First-principles data

Q: What does PBEsol give for scheelite-type CaMoO₄ (I4₁/a, tetragonal) (+3% axial strain along [110] at fixed cross-section)?
A: The lowest optical phonon at the zone centre (negative if imaginary) is 108.9 cm⁻¹.